Crystal; Space group; Case; Functional; Net spin moment of the cell [μB]; Largest spin moment on one atom [μB]
monoclinic S2 Si1; P21/c, No. 14; zinc dopant on a silicon site (Zn_Si), 1 in 12; mTASK; 2; 0.325
monoclinic ordered In0.375Ga0.625N; Pm, No. 6; neutral interstitial nitrogen (N_i), 32-atom cell; r2SCAN meta-GGA; 1; 0.261
rhombohedral Co1 Ga1 Se8 V3; R3m, No. 160; neutral vanadium vacancy (Vac_V), 26-atom cell; HSE06 hybrid DFT; 5.008; 1.673
rhombohedral Ca1 S1 Se1 Sr1; R3m, No. 160; neutral strontium vacancy (V_Sr), 28-atom cell; LMBJ; 2; 0.361